Computed values

monoclinic HfO2 (space group P21/c), C on O's site next to W on Hf's site, charge -2, spin 1, on the O site with 4 Hf at a mean 2.20 Å, about C1 symmetry, nucleus: W with 1 C at 2.04 Å and 6 O at 2.07 to 2.23 Å, part of the defect and with the most spin by r2SCAN on HSE06 geometries → Voronoi spin population of the atom 1.336 electrons